First-principles data

compound  symmetry  case  functional  remark  effective mass of electrons [m_e]
Sr8SiGe3O16  P1  -  r²SCAN  -  0.42
In$_2$SiS$_3$  P$\bar{1}$  sheet, 3-layer slab  LDA  doubtful: the k-points may have missed a band edge, or a crossing of bands  0.65
CdZn$_4$S$_2$Te$_3$  R3m  -  PBEsol+D3(BJ)  -  0.11
Hf$_2$ZrSiC$_4$  P3m1  -  PBEsol  -  0.66
Mg2SeI2  R-3m  sheet, 3 layers  rMS-RPBEl  -  0.31
Cs$_2$SiH$_2$F$_4$  C2/m  -  r2SCAN-L  -  0.78
Ga4TeSeS2  Cm  -  rev-vdW-DF2  -  0.16
Mg$_2$AgAlS$_4$  I$\bar{4}$2m  -  PBEsol  -  0.23
Sn3Se2S4  P-1  sheet, 1 layer  rev-vdW-DF2  doubtful  0.37
SnPtSe$_4$  C2/m  sheet, 1 monolayer  optB88-vdW  doubtful  0.77
Tl$_2$CdSiTe$_4$  I$\bar{4}$2m  -  PBEsol  -  0.32
TiGeTe$_4$  Cmc2$_1$  sheet, 1 monolayer  HSE06+D3(BJ)  -  0.28
FInO3Se  P21/m  -  TM  -  0.58
InTaOBr$_4$  C2  sheet, 2-layer slab  PBEsol  -  0.44
InAl$_4$P$_2$Sb$_3$  Cm  -  r²SCAN  doubtful  0.35
Zr$_4$Rh$_4$SbAs$_3$  P$\bar{4}$3m  -  PBEsol  -  0.32